crystal & symmetry & method & longitudinal speed of sound in a polycrystal [km/s] & transverse speed of sound in a polycrystal [km/s] & elastic Debye temperature [K] \\
\hline
monoclinic AlInGaBAs4 & Pm & PBEsol & 5.131 & 2.915 & 347.1 \\